Within GGA-PBEsol, the Mg-Ag-La compound Mg2AgLa [Fm-3m] (remark: doubtful: the cell and its end members may not have kept one structure) is found to have an enthalpy of mixing ΔH_mix from the Fm-3m end members Mg3La and Ag3La of 30.65 meV per atom.